Computed values

MnBeZn2O4 (I-42m) was studied in SevenNet-l3i5 (machine-learned potential), where its bulk modulus equals 134 GPa.

Within PBEsol, CsKNa2Te2 (P4mm, No. 99) is found to have a bulk modulus of 17 GPa.